crystal; space group; system; theory; remark; IP [eV]
monoclinic NaO2Cl; C2/c; (100)-oriented surface, film thickness 8.7 Å; LDA; -; 5.3
orthorhombic MgVO3; Cmcm; (110)-oriented surface, film thickness 4.7 Å; PBEsol; -; 4.6
orthorhombic TiCl2; Fmm2; sheet, layer count 3; r2SCAN+D3(BJ); -; 4.3
orthorhombic GaTaO4; Pna2_1; (010)-oriented surface, film thickness 9.3 Å; TM; -; 8.0
tetragonal Cs2NiBr5; I4mm; (100)-oriented surface, film thickness 7.5 Å; r²SCAN; -; 6.3
rhombohedral CdIn4As4Se; R3m; (11-20)-oriented surface, film thickness 8.6 Å; r²SCAN; -; 5.3
In2GaAs3; C2221; (110) surface, 5.7 Å film; r2SCAN-L; -; 4.5
Hf2S3Se; Pm; sheet, 2 layers; HSE06+D3; doubtful; 6.6
InGaSSe; P3m1; sheet, 2 layers; PBEsol+D3(BJ); doubtful; 5.7
orthorhombic Ba3SiI2; Fddd; (010)-oriented surface, film thickness 10.4 Å; HSE06; -; 2.8
monoclinic Li2UTe3; C2/m; (010)-oriented surface, film thickness 6.4 Å; r2SCAN+SOC; -; 4.5
monoclinic CuIrS2; P2/m; (100)-oriented surface, film thickness 17.7 Å; HSE06; -; 4.2